Calculated properties

[r²SCAN] ScZrCo2 [Fm-3m]: formation energy = -0.34 eV per atom
[r²SCAN] Nb2Rh6B [P63mc]: volume = 13.8 Å³ per atom